We ran PBE+D3(BJ) on CdI2-type HfSe2 (-2% biaxial strain in the (0001) plane) and found that its lowest q = 0 optical phonon frequency ν_opt (minus sign if imaginary) is 99.94 cm-1.